DFT results

compound	symmetry	method	result	experiment
Ge$_2$NbSb$_2$Ti	P4mm, no. 99	r2SCAN meta-GGA	plasma frequency 2.88 eV; rms Fermi velocity 4.25 ×10⁵ m/s; resistivity times mean free path 26.4 ×10⁻¹⁶ Ω m²; lowest plasma frequency 1.50 eV; highest plasma frequency 3.37 eV; resistivity times mean free path along best axis 19.7 ×10⁻¹⁶ Ω m²	-
Cl$_8$HgV$_4$	C2/m, no. 12	r2SCAN+U	energy above hull 41 meV/atom; density 3.82 g/cm³; formation energy with spin-orbit coupling -1.443 eV/atom	-
alpha-VO(HPO$_4$)·2H$_2$O	-	r2SCAN+U+rVV10	electrons per atom (filled shells, V 3d) 3.0; band centre from the valence band top (filled shells, V 3d) -3.25 eV; electrons per atom (filled shells, H 1s) 0.4; band centre from the valence band top (filled shells, H 1s) -8.29 eV; electrons per atom (filled shells, P 3p) 1.1; band centre from the valence band top (filled shells, P 3p) -6.45 eV	-
ZnCoP2O7	P21/c	r2SCAN+U	distance to the next valence band of its spin 0.09 eV	-
Ba$_2$O$_6$ScZr	Fm-3m, no. 225	r2SCAN meta-GGA	magnetisation 0.079 T; spin polarisation at Fermi level -99 %	-
LiNbO3-type O$_3$TiZn	-	GW (G₀W₀@r2SCAN)	calculated band gap 4.88 eV	O3TiZn (R-3): band gap = 3.1 eV
GeS$_2$Te$_3$Y$_6$	C2/m, no. 12	HSE06 hybrid DFT	calculated band gap with spin-orbit coupling 0.00 eV	-
Ba$_2$GaSn$_4$	P2$_1$/m, no. 11	r2SCAN meta-GGA	states at the Fermi level 0.27 per eV per atom	-